{"formula": "IrAl", "sg": "Pm-3m", "case": "random distribution of interstitial nitrogen, concentration of 2.8 per 100 lattice sites, starting from the MLIP-selected site", "xc": "DFT (PBEsol)", "remark": "the interstitials may not be on their most stable site; many interstitials left their starting site", "ΔE/interstitial, DFT-search starting site minus original starting site [eV]": -0.03}
{"formula": "Al3Sc (scandium trialuminide)", "sg": "Pm-3m", "case": "random distribution of interstitial hydrogen, concentration of 2.9 per 100 lattice sites, initially placed at the site identified by a DFT search", "xc": "LDA on PBEsol geometries", "remark": "the interstitials may not be on their most stable site", "ΔE per interstitial when the relaxation is started instead from the site chosen by a machine-learned potential [eV]": 0.07}